Computed values

- SnAl2SrO6 [R32]: DFT (PBEsol) (remark: doubtful) m_h* (harmonic average over directions) 2.167 m₀
- CO2 [P4_2/mnm], under an applied pressure of 1.5 GPa: r2SCAN+D3(BJ) (remark: doubtful) m_h* (harmonic average over directions) 2.516 m₀